First-principles data

Q: What does transition-state theory on r2SCAN+rVV10 give for MoO2Br2 adsorbed on a full inhibitor layer of aniline (bound by aniline → C6H6N* + ½ H2; 2.7 per nm²), less one molecule per cell, on pristine W(110) (1.48 nm² cell, gas at 10 Pa) (remark: not checked against measurements; with estimated vibrations)?
A: The log10 of the equilibrium fractional coverage by the intact molecule, ignoring reactions (400 °C) is 0.0.